HSE06 run on Pb2LuSbO6 [P21/c] finished: calculated band gap = 3.7 eV
HSE06 run on MgZnSe2 [I-42d] finished: calculated band gap = 3.1 eV
DD-RSH-CAM with spin-orbit coupling run on AgSbP2Se6 [P21] finished: calculated band gap = 1.8 eV
HSE06 run on ilmenite sodium metaantimonate finished: calculated band gap = 4.7 eV [experiment: band gap 3.6 eV (ilmenite)]